Simulation summary

| crystal | space group | system | theory | remark | result | expt. |
|---|---|---|---|---|---|---|
| cubic RuAl | Pm3̄m, cubic | [11̄0] step on the (110) surface, unreconstructed single-layer step, vicinal (5 5 1̄) surface, terrace width 14.9 Å, most stable edge termination in PBEsol at mid-range chemical potentials, lowest-coordinated atom 7-fold Al, excess of 0.5 Al atoms per period relative to bulk plus terraces | LDA on rescaled PBEsol geometries | the same calculation in r2SCAN+rVV10 missed its lab check; not converged with the slab's thickness or the k-mesh | step formation energy per period (chemical potentials midway between the pure elements' limits) 118 meV; step formation energy per length (chemical potentials midway between the pure elements' limits) 28.1 meV/Å; step formation energy per period (Ru-rich, at pure Ru's chemical potential) 432 meV; step formation energy per period (Al-rich, at pure Al's chemical potential) -196 meV | - |
| polar orthorhombic (Pca21) ZrO₂ with Al on 12.5% of the cation sites and compensating vacancies on 3.12% of the O sites, with the dopants filling adjacent cation planes in turn, normal to the polar phase's b axis | - | supercell of Zr₂₈Al₄O₆₂, σ_ij = 0 for all components | r²SCAN+rVV10 | the polar phase is strongly distorted | mean Bader charge of Al 2.58 e; mean Bader charge of Zr 2.69 e; mean Bader charge of O -1.38 e | - |
| monoclinic ordered Hf₀.₅Zr₀.₅O₂ | Pc, monoclinic | (V(O) + V(O)) complex, atomically ordered alloy, global-minimum geometry for each charge state q | HSE06 | the pair may not be bound; an unsure charge correction; its two charges lie on unlike sites or axes; not checked against measurements | pressure coefficient of the transition level's height above the valence band (+4/+2) -6 meV/GPa; pressure coefficient of the transition level's depth below the conduction band (+4/+2) 16 meV/GPa | - |
| cubic Cu | Fm3̄m, cubic | unsupported nanowire of diameter 1.15 nm with its axis along [110], made, 23 atoms per period | RPBE on rescaled r²SCAN geometries | - | density of states at the Fermi level 0.295 states/(eV atom) | - |
| gaseous HfCp2(OH)2⁺ | - | doublet, cation of: bis(cyclopentadienyl)dihydroxohafnium | ωB97X-D3(BJ) | - | shortest Hf-C distance (center to ligand) 2.462 Å; longest Hf-C distance (center to ligand) 2.706 Å; Hf-O distance (center to ligand) 1.916 Å; Cp-Hf-Cp angle 118 degrees; smallest Cp-Hf-O angle 104 degrees; largest Cp-Hf-O angle 113 degrees | - |
| gas-phase reaction [Mg(SiH3)2]2 → 2 Mg(SiH3)2 | - | - | a collision-limit estimate on CCSD(T)//PBE0-D3(BJ) | not checked against measurements | log10 of an upper bound on the high-pressure rate constant in s⁻¹ (200 °C) 8.9; log10 of an upper bound on the high-pressure rate constant in s⁻¹ (300 °C) 10.6; log10 of an upper bound on the high-pressure rate constant in s⁻¹ (400 °C) 11.8 | - |
| gas-phase reaction WO(OiPr)4 → WO(OH)(OiPr)3 + propene | - | - | ωB97M-V//PBE0-D3(BJ) | not checked against measurements | activation enthalpy at 298 K (one step) 218.0 kJ/mol; Gibbs energy of activation at 298 K and 1 bar (one step) 217 kJ/mol; Gibbs energy of activation at 500 K and 1 bar (one step) 217 kJ/mol; Gibbs energy of activation at 700 K and 1 bar (one step) 216 kJ/mol | - |
| V on Rh(110) in pseudomorphic registry | - | - | r²SCAN+rVV10 | this method missed its lab check on wetting; the slab's magnetism may be an artefact | energy per atom to add monolayer 1 from the unstrained bulk metal (negative if it wets) -0.88 eV; energy per atom to add monolayer 2 from the unstrained bulk metal 0.40 eV; energy per atom to add monolayer 3 from the unstrained bulk metal -0.22 eV; change in surface energy from the first monolayer, against the bulk metal -1.39 J/m²; binding energy per atom of the first monolayer against free atoms (positive if bound) 5.79 eV; energy per atom to bury the first monolayer under the substrate's top layer -0.30 eV | - |
| isolated B⁰–Zr⁰ atom pair | - | lowest-lying state found, classical elastic scattering, repulsive part of the interaction, vs. relative kinetic energy | scalar-relativistic CCSD(T) | not checked against measurements | momentum-transfer cross section (at 100 eV) 2.40 Å²; momentum-transfer cross section (at 300 eV) 1.35 Å²; momentum-transfer cross section (at 1000 eV) 0.602 Å²; momentum-transfer cross section (at 3000 eV) 0.252 Å² | - |
| reaction Ru(chd)(CO)2* → Ru(CO)2* + chd* on Ru(10-15) | - | chd: 1,3-cyclohexadiene | harmonic transition-state theory on RPBE//rev-vdW-DF2 | the barrier may be far too high, as the path may not begin at the reactant's lowest pose | log10 of the forward rate constant in s⁻¹ (200 °C) 7.6; log10 of the forward rate constant in s⁻¹ (300 °C) 8.8; log10 of the forward rate constant in s⁻¹ (400 °C) 9.6; log10 of the backward rate constant in s⁻¹ (300 °C, per site at unit coverages) 3.0 | - |
| atomic chlorine adsorbate on unpassivated IrO₂(110) | - | 0.83/nm² coverage | r²SCAN+rVV10 | this method missed its lab check; the thin slab distorts | adsorption energy (negative if bound) -3.48 eV; adsorption energy (against half a free Cl2 molecule) -2.17 eV | - |
| the reactant complex of the gas-phase reaction HN(CH3)2 + cyclo[OSiH2OSiH2OSiH2OSiH2] → CH3N(CH3)SiH2OSiH2OSiH2OSiH2OH | - | singlet; second reactant: a molecular model of a siloxane ring of four Si; surface modeled: silica | PBE0-D3(BJ)//ωB97X-D3(BJ) | not checked against measurements | enthalpy at 298 K relative to the separated reactants -31.7 kJ/mol | - |
| amorphous In2O3 | - | O atom (bonded to 4 In at 2.10 to 2.33 Å), defect-free, quenched sample 3 | HSE06 on r²SCAN geometries | such values missed their lab check; a learned potential made the glass | quadrupole coupling C_Q of ¹⁷O 2.74 MHz | - |
| gaseous InCl2(NMe2) | - | name: dichloro(dimethylamido)indium | B2GP-PLYP-D3(BJ)//ωB97X-D3(BJ) | not checked against measurements | vertical ionization energy 8.55 eV; adiabatic ionization energy 8.04 eV; vertical electron affinity 0.45 eV; adiabatic electron affinity 1.79 eV; anion vertical detachment energy 2.60 eV | - |
| isolated Si⁰–Cu⁰ atom pair | - | lowest electronic state identified | scalar-relativistic r²SCAN | - | highest occupied orbital energy (0.5 Å apart) -6.69 eV; highest occupied orbital energy (0.6 Å apart) -6.58 eV; highest occupied orbital energy (0.7 Å apart) -5.92 eV; highest occupied orbital energy (0.8 Å apart) -5.63 eV; highest occupied orbital energy (0.9 Å apart) -5.63 eV; highest occupied orbital energy (1 Å apart) -5.74 eV | - |
| cubic NiAl | Pm3̄m, cubic | (100) biaxial tension, equal in-plane strains, zero out-of-plane normal stress | r2SCAN | past the first instability in r2SCAN | volume change (at 8% biaxial strain) 8.4 %; volume change (at 10% biaxial strain) 11.4 %; volume change (at 12% biaxial strain) 14.5 %; volume change (at 14% biaxial strain) 17.9 %; volume change (at 16% biaxial strain) 21.6 %; volume change (at 18% biaxial strain) 25.2 % | - |
| transition state of the gas-phase reaction Hf(N(CH3)2)3Cp + SiH3OH → Hf(N(CH3)2)3(OSiH3) + CpH | - | singlet path; second reactant: a molecular model of a lone silanol, in its smallest model; surface modeled: silica | ωB97X-D3(BJ) | - | Hf-C distance (breaking bond) 2.67 Å; Hf-C Mayer bond order (breaking bond) 0.76; H-O distance (breaking bond) 1.30 Å; H-O Mayer bond order (breaking bond) 0.31; Hf-O distance (forming bond) 2.16 Å; Hf-O Mayer bond order (forming bond) 0.51 | - |
| octafluorocyclobutane adsorbed on hydroxylated wurtzite ZnO(10-10), with 3.0 terminal OH, 3.0 bridging OH and 3.0 H2O per nm² | - | 0.75 intact molecules per nm² | RPBE-D3//r²SCAN+rVV10 | not checked against measurements | adsorption energy (negative if bound) -0.29 eV | - |
| HfNBr₂ adsorbed on the Hf/N-terminated HfN(100) surface | - | - | RPBE//rev-vdW-DF2 | the same calculation in rev-vdW-DF2 missed its lab check; the program warned about an electronic state | formation energy (against Hf(s), HBr(g), NH3(g) and H2(g)) -4.38 eV | - |
| the aqueous oxidation of the Si-B bond of SiH2(OH)-BH3⁻ (a cluster model of boron-doped silicon) by HO2⁻ | - | 3 further explicit waters, etchant at 1 mol/L, one-step oxidation | LC-ωPBE-D3(BJ)/SMD//B3LYP-D4 | this method missed its lab check; continuum solvation is poor at so high a charge | Gibbs energy barrier at 25 °C (largest rise from the reactants or any minimum reached first) 110.7 kJ/mol; log10 of the Eyring rate per bond in s⁻¹ (25 °C, 1 mol/L of etchant) -6.6 | - |
| a-InGaZnO (In:Ga:Zn = 2:2:1) | - | Ga atom (with a share of the trapped electrons; neighbours O at 1.87, 1.89 and 1.94 Å; nearest metal In at 2.65 Å; 4.68 Å from the defect) at interstitial H (charge -1; as a hydroxyl; nearest metals Ga at 2.3 Å, In at 2.5 Å, In at 2.7 Å, In at 2.9 Å and Zn at 3.2 Å) | r2SCAN | not checked against measurements; a learned potential made the glass; metals trap two of the electrons, and in HSE06 such forms are almost never as stable as charge +1; without the cell's charged background, about 0.2 eV higher per unit of positive charge; with the core hole its sign may differ | initial-state Ga 1s binding-energy shift (relative to its element's mean in the defect-free film) 0.11 eV; initial-state Ga 1s binding-energy shift (relative to the same atom without the defect) -0.30 eV | - |
| amorphous In-Ga-Zn oxide (In:Ga:Zn = 3:2:1) | - | O atom (bonded to 3 Ga; 2.23 Å from the defect) at an O vacancy holding one H (charge -1; as H on metal; the missing O was bonded to 2 In and 2 Ga; nearest metals Ga at 2.0 Å, In at 2.1 Å, In at 2.2 Å, Ga at 2.2 Å and In at 3.5 Å) | r2SCAN | such values missed their lab check; a learned potential made the glass; metals trap two of the electrons, and in HSE06 such forms are almost never as stable as charge +1 | quadrupole coupling C_Q of ¹⁷O 5.45 MHz; field-gradient asymmetry η 0.49 | - |
| hexagonal TaSi₂ | P6₄22, hexagonal | (101̄2) surface plane, outer planes as cut: TaSi/Ta/TaSi/Si at depths of 0.0/0.5/0.9/1.3 Å | optB88-vdW//rev-vdW-DF2 | not checked against measurements | work function 4.19 eV | TaSi2 (P6222): work function = 4.71 eV (298 K) |
| amorphous In-Ga mixed oxide with a molar In-to-Ga ratio of 3:1 | - | O atom (bonded to 2 In and 1 Ga; 3.10 Å from the defect) at an O vacancy holding two H (charge 0; as two H on metals; the missing O was bonded to 1 In and 2 Ga; nearest metals Ga at 1.8 Å, In at 2.2 Å, Ga at 2.5 Å, Ga at 2.9 Å and Ga at 3.5 Å) | r2SCAN | not checked against measurements; a learned potential made the glass; with the core hole its sign may differ | initial-state O 1s binding-energy shift (relative to its element's mean in the defect-free film) -0.44 eV; initial-state O 1s binding-energy shift (relative to the same atom without the defect) -0.17 eV | - |
| bare CoSi2(111), ending in a Si-Co-Si trilayer | - | C atom (bonded to H and 2 C; one of 3 alike) of intact adsorbed pyridine, coverage 0.91 per nm² | r²SCAN on r²SCAN+rVV10 geometries | - | Bader charge of C (ground state) -0.04 e; Bader charge of C (with the core hole, counting its charge) -1.27 e; adsorbate's gain of Bader electrons with the core hole (which overstates the charge transfer) 0.87; range of the initial-state C 1s shifts over the like atoms (highest less lowest) 0.33 eV | - |
| bare GaAs film surface, (110) orientation | - | reaction MoO2Cl2 → MoO2Cl* + Cl* (dissociative adsorption), 1.35 nm² surface cell | r²SCAN+rVV10 | - | Mo-As distance at the transition state (a bond that the reaction forms) 2.53 Å; Cl-Ga distance at the transition state (a bond that the reaction forms) 2.38 Å; Mo-Cl distance at the transition state (a bond that the reaction breaks) 2.98 Å; lower bound on the transition state's imaginary frequency 68 cm-1 | - |
| hydrogen-passivated silicon (110) surface | - | reaction Si3H8(g) + H* → SiH3* + Si2H6(g) (exchange with a surface group; the molecule's Si atom gives one of its own H atoms to the leaving group, and takes the surface's) at a surface Si atom, 1.25 nm² surface cell | r²SCAN+rVV10 | not checked against measurements | adsorption energy before reaction (negative if bound) -0.31 eV; reaction energy (from the separated reactants to the separated products) -0.14 eV; reaction energy (from the separated reactants to the adsorbed products, before desorption) -0.34 eV; desorption energy of the gaseous product 0.20 eV | - |
| Rh | Fm-3m | Al-O pair (Al on Rh's site and interstitial O), 108-site supercell, 3.22 Å apart, sharing 2 host neighbours, O beside 4 Rh | r2SCAN | - | shortest O-Rh distance 1.91 Å | - |
| the gas-phase dissociation AsH2(SiMe3) → AsH(SiMe3) + H | - | - | CCSD(T)//ωB97X-D3(BJ) | not checked against measurements | bond dissociation energy at 0 K 3.11 eV | - |
| c-BN | - | point defect Naᵢ | r2SCAN | - | Bader charge of the Na atom (defect charge +1) 0.75 e; Bader charge of the Na atom (defect charge 0) 0.76 e | - |
| rutile TiO2 with 1 Be for Ti and 1 O vacancy in 12 formula units | - | lowest arrangement found, stress-free, space group P1, the ideal rutile cell's axes a ≤ b, single domain at 0 K and fixed strain | PBEsol | the same calculation in r2SCAN+rVV10 missed its lab check; a very soft mode makes the permittivity uncertain along one axis; the cell is polar, so this may be a frozen ferroelectric's response; undoped rutile TiO2 comes out much too soft | lowest principal static permittivity 87.0; middle principal static permittivity 102; highest principal static permittivity 265 | - |
| pristine (100) surface of TiN | - | tricarbonyl(trimethylenemethane)ruthenium adsorbed on a full inhibitor layer of butanal (bound by butanal → C4H7O* + ½ H2; 5.6 per nm²), less one molecule per cell,, 10 Pa gas pressure, 1.78 nm² cell | transition-state theory on optB88-vdW//r²SCAN+rVV10 | not checked against measurements; with estimated vibrations | log10 of the equilibrium fractional coverage by the intact molecule, ignoring reactions (250 °C) -8.3 | - |